Computed values

DFT-PBEsol gives a (0001) surface slab of FeRu3 (thickness ~8 Å, Rh replacing the outermost Fe atoms) (remark: doubtful) a computed Eg of 0.00 eV.
PBE+D3 gives a neutral As-site vacancy in As3Ga4P in P-43m, #215 (32-atom simulation cell) (remark: doubtful) a total spin magnetic moment of the cell of 0.000 μ_B and a largest atomic spin magnetic moment of 0.000 μ_B.
DFT-PBEsol predicts that a N-for-O substitution (6-fold site) in O6Sr2TiZr in I4/m, #87 (with 4.17% nitrogen) has a total spin magnetic moment of the cell of 1 μ_B and a largest atomic spin magnetic moment of 0.450 μ_B.
DFT (LDA) predicts that CdHg2I8Zn in I-42m, #121 has a V/N of 34.4 Å³/atom.
PBE+D3(BJ) gives a freestanding sheet of SSb2Te2 in R3m, #160 (2-layer slab) a mean nearest-neighbor separation of 2.899 Å, a vertical distance between the top and bottom atoms of 16.82 Å and an avg. interlayer spacing of 9.688 Å.
r2SCAN+rVV10 predicts that a N-for-C substitution (site 2 of 6) in Al2C6Ta7Ti in P3m1, #156 (with 16.7% nitrogen) has a N(E) within ~0.4 eV of EF of 0.346 states/eV per atom.
DFT-PBEsol gives a neutral In-site vacancy in InN4Y3 in R-3m, #166 (biaxially strained by +1.2% in the (0001) plane ({111} in cubic notation), cell of 32 atoms) a computed largest eigenvalue gap in the neighborhood of the Fermi level of 1.082 eV and a computed occupied-unoccupied gap of 0.000 eV.
DFT-PBE gives neutral Al on the Cu site in AlCuNi in P3m1, #156 (27 atoms per supercell, pure elements as reference) an E_f of -0.66 eV.
rev-vdW-DF2 predicts that a freestanding sheet of 2H-tungsten disulfide in P6_3/mmc, #194 (4-layer slab) has a mean nearest-neighbor separation of 2.417 Å, a vertical distance between the top and bottom atoms of 21.81 Å and an avg. interlayer spacing of 6.219 Å.
PBE0@PBE predicts that a (0001) surface slab of silica (SiO2) (film thickness ~9 Å) has a computed Eg of 6.27 eV.
DFT-PBEsol predicts that Br2ITl3 (11-20) in P-6m2, #187 (4.5 Å thick film) has a mean nearest-neighbor separation of 3.083 Å, a vertical distance between the film's topmost and bottommost nuclei of 2.241 Å and a minimum nearest-neighbour distance of 3.031 Å.
DFT-PBEsol predicts that MnN2Na2 (11-20) in P-3m1, #164 (5.9 Å thick film) (remark: doubtful) has an E_surf of -0.07 J/m2.
DFT-PBE predicts that a Pb-for-Al substitution in aluminum phosphide (AlP) in I-4m2, #119 (doped with 6.25% lead and biaxially strained by -0.8% in the (001) plane) has a lattice constant a of 3.866 Å, a lattice constant c of 5.642 Å, an average nearest-neighbor distance at the 4-coordinate dopant site of 2.682 Å and a change in average atomic volume of 1.764 %.
DFT-PBE gives zirconium titanate (ZrTiO4) in I4_1/a, #88 a crystallographic density Dx of 5.115 g/cm3, a mean nearest-neighbor separation of 1.905 Å, a lattice constant a of 4.992 Å, a lattice constant c of 10.58 Å, a Zr–neighbour distance averaged over the 4 closest atoms of 2.154 Å and a Ti–neighbour distance averaged over the 4 closest atoms of 1.855 Å. When ZrTiO4 (orthorhombic, Pbcn) is measured, the density is 5.15 g/cm³ (theoretical density from unit cell).
DFT-PBEsol predicts that a neutral N self-interstitial in Ga2InN3 in P3m1, #156 (24-atom simulation cell) has a computed occupied-unoccupied gap of 0.000 eV.
DFT-PBEsol gives a Cd-for-Al substitution (site 1 of 2) in Al2Ga3InN6 in P3m1, #156 (sublattice concentration 1/6) a lattice constant a of 3.234 Å, a lattice constant c of 15.82 Å, an average nearest-neighbor distance at the 4-coordinate dopant site of 2.217 Å and a change in average atomic volume of 2.018 %.